Computed values

* orthorhombic BeTmRbS3 [Cmcm]: DFT-HSE06 (remark: 4f levels left out) calculated energy gap 3.6 eV
* tetragonal InCsCl4 [I41/a]: r2SCAN+rVV10 cesium electric field gradient (Vzz) 0.182 ×10²¹ V/m², asymmetry parameter of the electric field gradient at Cs 0.00, modulus of the cesium nuclear quadrupole coupling e²Qq/h 0.015 MHz, maximum cesium nuclear quadrupole resonance (NQR) frequency 0.003 MHz, indium electric field gradient (Vzz) 1.61 ×10²¹ V/m², asymmetry parameter of the electric field gradient at In 0.00
* cubic Zn3Ni2Ge [Fd-3m]: DFT-r2SCAN 3d-projected electron count per Ni site in the occupied bands 9.0, mean energy of the filled nickel 3d states measured from the Fermi level -2.28 eV, 3d-projected electron count per Zn site in the occupied bands 10, mean energy of the filled zinc 3d states measured from the Fermi level -7.66 eV, 4s-projected electron count per Ge site in the occupied bands 1.6, mean energy of the filled germanium 4s states measured from the Fermi level -9.83 eV
* Gd2CBr [P63/mmc]: DFT-r2SCAN partial DOS of Gd 5d states at EF per eV and Gd atom 0.45, partial DOS of Gd 4f states at EF per eV and Gd atom 0.013, partial DOS of C 2p states at EF per eV and C atom 0.022, partial DOS of Br 4p states at EF per eV and Br atom 0.010
* AgZnF4 [P21/c]: DFT-r2SCAN mean Ag spin moment together with the spin it induces in its surroundings 1 μB
* orthorhombic AlScSi [Pnma]: DFT-r2SCAN first-neighbor distance r(Al–Si) 2.54 Å, first-neighbor distance r(Sc–Si) 2.77 Å
* Ca3IrO6 [R-3]: r2SCAN shifted to the HSE06 gap calculated absorption onset relative to the band gap 0.06 eV, E_onset (direct absorption, α = 10/μm) 2.43 eV, absorption coefficient at 589 nm from direct transitions 0.00 per μm, ideal PCE at 0.5 μm absorber thickness (direct transitions only) 15.3 %
* triclinic K2Cu3Se4O12 [P-1]: r2SCAN shifted to the HSE06 gap principal refractive index at 589 nm (6° from b) 1.78, refractive index at 589 nm nearly normal to the ab plane 1.89, refractive index at 589 nm for light polarized at 12° to a 1.95
* tetragonal AuCo2Zr5 [I4/mcm]: DFT-r2SCAN average Bader volume of Zr 16.3 Å3, average Bader volume of Co 20.6 Å3, average Bader volume of Au 29.2 Å3
* hexagonal PdScGe [P-62m]: DFT-r2SCAN reflectance at a wavelength of 450 nm 45 %, reflectance at a wavelength of 550 nm 45 %, reflectance at a wavelength of 633 nm 49 %, reflectance at a wavelength of 650 nm 48 %
* orthorhombic V2KS3 [Cmcm]: DFT-HSE06 calculated energy gap 0.7 eV
* NaGe2N3 [Cmc21]: DFT-r2SCAN electron effective mass 0.29 m₀